Computed values

ordered Hg$_{0.5}$Cd$_{0.5}$ (space group R-3m) was studied in DFT-r2SCAN, where its formation enthalpy equals 0.0 eV atom⁻¹. In the lab, CdHg (β) shows a formation enthalpy of -8.7 kJ/mol, or -0.0451 eV/atom (298 K, relative to liquid Hg).
$\mathrm{V_{C}}^{×}$ in Nb$_{10}$C$_7$ (space group C2/m) (C-rich limit) was studied in DFT-r2SCAN, where its formation energy E$_f$ equals 1.5 eV.
Within r²SCAN+rVV10, TlNbOBr$_4$ (space group C2) is found to have a crystallographic density D$_x$ of 5.55 g/cm^3, a signed distance to the hull of all other phases (positive above) of -24 meV/atom and an E$_{coh}$ of 3.97 eV atom⁻¹.
YRu$_2$B$_2$ (space group Fddd) was studied in DFT-r2SCAN, where its cell volume per atom equals 14 Å^3/atom.
Within DFT-r2SCAN, the face-centered cubic osmium (331) surface is found to have an E$_{surf}$ of 3.4 J/m².
Ca4Bi2O (space group I4/mmm) was studied in an optimally tuned hybrid (PBE-based), where its tuned SR EXX fraction equals 35.3 % and its Wannier function spread (tuning orbital) equals 3.85 Å².
CuCdGaTe$_3$ (space group Cm) was studied in r²SCAN+rVV10, where its total magnetic moment per atom equals 0.0 μ_B/atom.
Within DFT-r2SCAN, the Fe$_{12}$Rh (02-21) surface (space group R-3) is found to have an E$_{surf}$ of 2.6 J/m².
Within DFT-HSE06, melilite-type Ba$_2$CoSi$_2$O$_7$ is found to have a calculated band gap of 4.7 eV.
Within DFT-r2SCAN, Ca7AgNb8F48 (space group P-1) is found to have a cell volume per atom of 19 Å^3/atom.
Within r²SCAN+rVV10, Cd2In2S5 (space group R3m) is found to have a cell volume per atom of 24 Å^3/atom.
Within r²SCAN+rVV10, the (112) surface of Ba8As5Cl (space group I-4) (remark: may be polar) is found to have an E$_{surf}$ of 0.6 J/m².
Within DFT-r2SCAN, the TiNiGe (101) surface (space group Pnma) (without spin polarization) is found to have a work function φ of 4.1 eV.
ZnNiGe$_2$O$_6$ (space group C2/c) was studied in r²SCAN+U, where its formation enthalpy equals -1.7 eV atom⁻¹.
The (-111) surface of Bi16O16(CO3)(SO3)7 (space group P1) was studied in DFT-r2SCAN, where its E$_{surf}$ equals 0.5 J/m².
Within r²SCAN+rVV10, KGe$_3$AsP$_2$ (space group Pnma) is found to have a cell volume per atom of 24 Å^3/atom.